Simulation summary

compound	functional	remark	thermochemical threshold energy at 0 K [eV]
dissociative attachment process e + RuO2F → O + RuOF⁻ in the gas phase	CCSD(T)//ωB97X-D3(BJ)	not checked against measurements; a large triples correction; a ground state's spin is unsure	2.93